DFT (r2SCAN) gives the 108 O atoms in a-InGaO (In:Ga = 2:1) (defect-free, melt-quenched sample 5) (remark: not checked against measurements; a learned potential made the glass) a standard deviation over atoms of the initial-state O 1s shift of 0.37 eV, a lowest initial-state O 1s binding-energy shift (relative to their mean) of -0.74 eV and a highest initial-state O 1s binding-energy shift (relative to their mean) of 0.93 eV.